Simulation summary

Within HSE06 hybrid DFT, a C-for-Ga substitution in gallium antimonide (GaSb) (remark: a lower state may be missing; this method missed its lab check) is found to have a highest thermodynamically stable charge state of 1 e.

An interstitial Mg atom in ferroelectric lithium niobate was studied in r2SCAN with HSE06 band edges (remark: a lower state may be missing; the guest may have taken a host atom's site; a further charge may be stable), where its highest thermodynamically stable charge state equals 2 e.

A Fe-for-Cd substitution in zinc blende cadmium sulphide in #216 was studied in r2SCAN with HSE06 band edges (remark: this method missed its lab check), where its highest thermodynamically stable charge state equals 1 e and its lowest charge state that is stable equals 0.00 e.

Within HSE06 hybrid DFT, a Ba-for-C substitution in 4H-silicon carbide in #186 (site 2b, first coordination shell 4 × Si, average site–Si distance 1.88 Å) is found to have a highest thermodynamically stable charge state of 5 e and a lowest charge state that is stable of -2 e.

Pt on Ga's site in beta-Ga2O3 in C2/m (on the 4i site with 6 O neighbours at a mean 2.00 Å) was studied in r2SCAN with HSE06 band edges (remark: a further charge may be stable; the carriers may be the host's own; a charge may not be stable), where its highest thermodynamically stable charge state equals 2 e.

An interstitial K atom in indium phosphide (InP) was studied in HSE06 hybrid DFT (remark: a lower state may be missing; this method missed its lab check), where its highest thermodynamically stable charge state equals 1 e and its lowest charge state that is stable equals 0.00 e.

A Cl-for-O substitution in tetragonal perovskite BTO (site 1b, first coordination shell 2 × Ti, average site–Ti distance 2.05 Å) was studied in HSE06 hybrid DFT (remark: the perfect host is probably unstable at 0 K; a further charge may be stable; this method missed its lab check), where its highest thermodynamically stable charge state equals 1 e and its lowest charge state that is stable equals 0.00 e.

Within DD-RSH-CAM, an interstitial Ru atom in ordered In₀.₇₅Al₀.₂₅As in #215 (chemically ordered alloy) (remark: a lower state may be missing; a charge may not be stable; this method missed its lab check) is found to have a highest thermodynamically stable charge state of 2 e.